formula	system	theory	remark	most stable defect charge state at the valence-band edge of 4H-SiC [e]	stable charge state for EF at the 4H-SiC conduction band minimum [e]
interstitial C near the interface of SiO2 on the polar faces of 4H-SiC	4.5 Å into the amorphous SiO2 from interface 2, the C face, (000-1), of 4H-SiC against SiO2, bonded to 1 O + 1 Si at charge +2, bonded to 1 O + 2 Si at charge -2	HISS	one site in one model; shallow levels aren't counted; includes a wider rearrangement of the stack; probably a metastable form	2	-1